crystal; case; method; remark; result
clean W(100) surface; one impact of a neutral 25 eV He atom, normal incidence, impact parameters 0.55 Å to top-layer W and 1.49 Å to W at depth 1.5 Å, slab at 0 K, depth measured from the topmost host atom, positive inward; r2SCAN molecular dynamics; one trajectory, not a mean; "gain in potential energy (at 0.4 fs) 0.03 eV; gain in potential energy (at 2.2 fs) 0.10 eV; gain in potential energy (at 4.1 fs) 0.27 eV; gain in potential energy (at 6 fs) 1.29 eV; gain in potential energy (at 8.5 fs) 18.53 eV; gain in potential energy (at 11.1 fs) 3.21 eV"
fluorinated monoclinic HfO2(001), with 7.6 bridging F per nm², then modified (added HF: 0.9 per nm²); recoil ejection of HfF from the surface, kick along the outward normal to the group HfF as a whole, which has 4 Hf-O and 2 Hf-F bonds to the surface and whose Hf lies 1.74 Å below the highest atom, 1.06 nm² cell at 0 K, one trajectory after a recoil of 14.12 eV; r2SCAN molecular dynamics; may be off, as the trajectory didn't conserve energy well; "gain in potential energy (at 155.8 fs) 8.68 eV; gain in potential energy (at 193.3 fs) 9.13 eV; gain in potential energy (at 226.3 fs) 9.95 eV; gain in potential energy (at 259.3 fs) 9.64 eV; gain in potential energy (at 295.3 fs) 10.06 eV; gain in potential energy (at 337.29 fs) 9.59 eV"
a-SiO2 surface with 4.1 Si-CH3 moieties per nm²; one impact of a neutral 35 eV Ar atom, 0° incidence, aimed 0.1 Å from the midpoint of the widest opening between the uppermost atoms, line of flight 1.83 Å from an O atom lying 1.7 Å beneath the top and 1.53 Å from another O atom lying 2.5 Å beneath the top, T_slab = 0 K, depths below the topmost host atom (negative above); r2SCAN molecular dynamics; "the total energy wasn't well conserved; one trajectory, not a mean; a learned potential made the glass"; "gain in potential energy (at 1 fs) -0.03 eV; gain in potential energy (at 6 fs) 0.03 eV; gain in potential energy (at 11 fs) 0.33 eV; gain in potential energy (at 16 fs) 1.21 eV; gain in potential energy (at 21.1 fs) 3.13 eV; gain in potential energy (at 26.3 fs) 5.86 eV"
(111) face of silicon with Br at a coverage of 7.8 nm⁻² substituting for H in an original termination of one H per outermost atom; recoil ejection of SiBr from the surface, 16.16 eV center-of-mass recoil of SiBr along the outward normal, with its Si atom 2.23 Å below the highest atom and 3 Si-Si bonds to the substrate, cell area 1.15 nm², T = 0 K, one trajectory; r2SCAN molecular dynamics; -; "gain in potential energy (at 9.69 fs) 0.82 eV; gain in potential energy (at 19.92 fs) 2.47 eV; gain in potential energy (at 30.5 fs) 4.07 eV; gain in potential energy (at 41.6 fs) 5.27 eV; gain in potential energy (at 55.24 fs) 6.32 eV; gain in potential energy (at 67.69 fs) 7.29 eV"
clean TiN(100) after replacing N with 3 Cl at 5.6 nm⁻²; recoil ejection of TiCl3 from the surface, T = 0 K, supercell area 0.71 nm², one trajectory following a 0.7788 eV outward normal recoil of the whole TiCl3 species, with its Ti atom 1.39 Å deeper than the topmost atom and 2 Ti–Cl bonds to the surface; r2SCAN molecular dynamics; may be off, as the trajectory didn't conserve energy well; "gain in potential energy (at 66.94 fs) 0.32 eV; gain in potential energy (at 210.09 fs) 0.32 eV; gain in potential energy (at 381.32 fs) 0.34 eV; gain in potential energy (at 541.31 fs) 0.32 eV"
monoclinic-phase ZrO2 (-111), bare prior to replacing O with 2 Cl (0.8 per square nanometre); recoil ejection of Cl from the surface, 6.208 eV Cl recoil perpendicular to and away from the surface, site 0.16 Å below the outermost atom, 2 Cl–Zr surface bonds, cell area 1.33 nm², 0 K, one run; r2SCAN molecular dynamics; -; gain in potential energy (at 85.04 fs) 4.36 eV
initially bare Al(110), then modified (added F: 1.1 per nm²); recoil ejection of F from the surface, kick along the outward normal to the F atom, which has 1 F-Al bond to the surface and is outermost, 0.90 nm² cell at 0 K, one trajectory after a recoil of 6.581 eV; r2SCAN molecular dynamics; the fragment may still share charge with the slab where its flight was stopped; "gain in potential energy (at 6.87 fs) 1.40 eV; gain in potential energy (at 14.92 fs) 2.79 eV; gain in potential energy (at 22.86 fs) 3.58 eV; gain in potential energy (at 34.17 fs) 4.28 eV; gain in potential energy (at 47.46 fs) 4.78 eV; gain in potential energy (at 59.46 fs) 5.09 eV"
initially clean Mo(100) with 7.6 F atoms added per nm²; recoil ejection of F from the surface, 6.058 eV F recoil perpendicular to and away from the surface, site 0.01 Å below the outermost atom, 2 F–Mo surface bonds, cell area 0.79 nm², 0 K, one run; r2SCAN molecular dynamics; the fragment may still share charge with the slab where its flight was stopped; "gain in potential energy (at 7.08 fs) 1.04 eV; gain in potential energy (at 15.23 fs) 2.54 eV; gain in potential energy (at 23.38 fs) 3.52 eV; gain in potential energy (at 35.24 fs) 4.33 eV"